Q: What does MACE-MPA-0 (machine-learned potential) give for neutral V_O (site 3 of 4) in monoclinic HfTiGe₂O₈ (P2) (supercell size: 24 atoms, reference: pure elements)?
A: The formation energy is 3.57 eV.

Task: estimate the HSE06 result for a neutral He interstitial in CaPdAs2 (P21/m) (32-atom cell, from the pure elements) (remark: doubtful: it includes the strain energy of another functional's geometry).
Answer: formation energy 1.21 eV

Task: estimate the HSE06 result for neutral Cd_Pb (site 1 of 3) in triclinic Pb₃CdSSe₃ (P1) (supercell size: 32 atoms, reference: pure elements) (remark: doubtful: it includes the strain energy of another functional's geometry).
Answer: formation energy 0.07 eV

Task: estimate the AM05 result for neutral Rh_Nb in tetragonal NbRhPtPd (I4̄m2) (supercell size: 32 atoms, reference: pure elements) (remark: doubtful: it includes the strain energy of another functional's geometry).
Answer: formation energy 2.23 eV

Task: estimate the HSE06 result for neutral Ga_P in rhombohedral Ga₄Al₂PAs₅ (R3) (supercell size: 48 atoms, reference: pure elements) (remark: doubtful: it includes the strain energy of another functional's geometry).
Answer: formation energy 2.88 eV

Task: estimate the vdW-DF3-opt1 result for neutral V_Si in monoclinic Y₆Si₂PTe₃ (C2/m) (supercell size: 36 atoms, reference: pure elements) (remark: doubtful: it includes the strain energy of another functional's geometry).
Answer: formation energy 2.44 eV

Task: estimate the r2SCAN+SOC result for neutral V_Mg in monoclinic BaMgSiS₄ (P2₁/m) (supercell size: 28 atoms, reference: pure elements).
Answer: formation energy 3.98 eV

Q: What does vdW-DF give for neutral V_S (next to 1 Sn and 2 Ta) in monoclinic TaSn₂S₄Se₂ (C2/m) (supercell size: 27 atoms, reference: pure elements) (remark: doubtful: it includes the strain energy of another functional's geometry)?
A: The formation energy is 1.86 eV.

Q: What does HSE06 give for neutral V_S (site 3 of 3) in monoclinic BaSbGaS₄ (P2₁/m) (supercell size: 28 atoms, reference: pure elements) (remark: doubtful: it includes the strain energy of another functional's geometry)?
A: The formation energy is 1.51 eV.

Q: What does r2SCAN give for neutral P_Sb (site 4 of 7) in monoclinic In₄Ga₄PSb₇ (Pm) (supercell size: 32 atoms, reference: pure elements)?
A: The formation energy is -0.13 eV.

Task: estimate the MACE-MPA-0 (machine-learned potential) result for neutral Hᵢ in orthorhombic V₂NbMoTe₈ (Pmm2) (supercell size: 24 atoms, reference: pure elements) (remark: doubtful: it includes the strain energy of another functional's geometry).
Answer: formation energy -0.12 eV

Q: What does PBEsol give for neutral V_In (site 2 of 4) in monoclinic In₆N₂P₃As (Cm) (supercell size: 36 atoms, reference: pure elements)?
A: The formation energy is 2.23 eV.

Task: estimate the WC result for neutral Ti_Ta (next to 12 Co, 2 Ta and 2 Ti) in orthorhombic TiTa₂NbCo₈ (Pmm2) (supercell size: 24 atoms, reference: pure elements) (remark: doubtful: it includes the strain energy of another functional's geometry).
Answer: formation energy -0.14 eV

Task: estimate the HSE06 result for neutral V_Sr in tetragonal SrAgAl₆ (P4/mmm) (supercell size: 32 atoms, reference: pure elements) (remark: doubtful: it includes the strain energy of another functional's geometry).
Answer: formation energy 2.94 eV

Q: What does r2SCAN give for neutral V_Zr (site 3 of 3) in trigonal Zr₃S₄Te₂ (P3m1) (supercell size: 36 atoms, reference: pure elements) (remark: doubtful: it includes the strain energy of another functional's geometry)?
A: The formation energy is 5.13 eV.

Task: estimate the PET-OMat-S (machine-learned potential) result for neutral Pᵢ in tetragonal MnPt₅P (P4/mmm) (supercell size: 28 atoms, reference: pure elements).
Answer: formation energy 1.61 eV

Task: estimate the PBEsol result for neutral V_O (3-fold site) in rhombohedral CeC₃O₆H₃ (R3m) (supercell size: 26 atoms, reference: pure elements).
Answer: formation energy 5.17 eV

Q: What does mBEEF give for neutral Bᵢ in triclinic Mg₅Pd₄In₄ (P1̄) (supercell size: 26 atoms, reference: pure elements) (remark: doubtful: it includes the strain energy of another functional's geometry)?
A: The formation energy is 2.52 eV.

Q: What does LDA give for neutral V_Se in a sheet of ordered NiSe₀.₅S₁.₅ (supercell size: 36 atoms, reference: pure elements) (remark: doubtful: it includes the strain energy of another functional's geometry)?
A: The formation energy is 0.81 eV.

Q: What does PBEsol give for neutral V_Te (site 4 of 9) in a sheet of Hf₄ZrSTe₉ (supercell size: 30 atoms, reference: pure elements)?
A: The formation energy is 2.54 eV.

Task: estimate the rVV10 result for a neutral Se vacancy (next to 2 Mo and 1 Ti) in WTiMo2Se8 (Pmm2) (24-atom cell, from the pure elements).
Answer: formation energy 2.11 eV

Q: What does LDA give for neutral V_Te (site 2 of 7) in rhombohedral CdHg₃Zn₃Te₇ (R3m) (supercell size: 42 atoms, reference: pure elements) (remark: doubtful: it includes the strain energy of another functional's geometry)?
A: The formation energy is 2.30 eV.

Q: What does r2SCAN give for a neutral C interstitial in Ca2AgAl7 (P4mm) (40-atom cell, from the pure elements)?
A: The formation energy is 2.28 eV.

Q: What does BEEF-vdW give for neutral V_Zr in monoclinic ZrPd₆Au₂ (C2/m) (supercell size: 36 atoms, reference: pure elements) (remark: doubtful: it includes the strain energy of another functional's geometry)?
A: The formation energy is 3.58 eV.

Task: estimate the r2SCAN+SOC result for neutral V_As (site 2 of 4) in tetragonal InGa₆As₇ (I4̄m2) (supercell size: 28 atoms, reference: pure elements) (remark: doubtful: it includes the strain energy of another functional's geometry).
Answer: formation energy 3.44 eV

Task: estimate the BEEF-vdW result for neutral V_Rb (site 2 of 2) in orthorhombic Rb₂Li₄SbBi (Pmm2) (supercell size: 32 atoms, reference: pure elements) (remark: doubtful: it includes the strain energy of another functional's geometry).
Answer: formation energy 1.46 eV

Task: estimate the r2SCAN result for neutral Ti_Al (8-fold site) in tetragonal TiCo₂Al₃ (P4/mmm) (supercell size: 24 atoms, reference: pure elements).
Answer: formation energy -0.04 eV

Q: What does PBEsol give for neutral V_Mg (next to 7 Ag and 1 Au) in trigonal Mg₃AuAg₂ (P3̄m1) (supercell size: 36 atoms, reference: pure elements)?
A: The formation energy is 1.50 eV.

Task: estimate the r2SCAN+SOC result for neutral V_As in tetragonal BaNbAs (P4/nmm) (supercell size: 48 atoms, reference: pure elements).
Answer: formation energy 4.74 eV

Task: estimate the r2SCAN result for neutral V_Cd (site 2 of 2) in trigonal Cd₂Zn₄SeTe₅ (P3m1) (supercell size: 36 atoms, reference: pure elements).
Answer: formation energy 2.21 eV

Task: estimate the HSE06 result for neutral V_Rh (site 5 of 5) in orthorhombic WRh₅ (Amm2) (in the tungsten-rich limit, using a cell of 36 atoms) (remark: doubtful: it includes the strain energy of another functional's geometry).
Answer: formation energy 2.21 eV

Q: What does rVV10 give for a neutral Te vacancy in TiTe2 (R-3m) (36-atom cell, Ti-rich) (remark: doubtful: it relaxed to a cell whose proportions differ from the given one's by over 8%)?
A: The formation energy is 0.85 eV.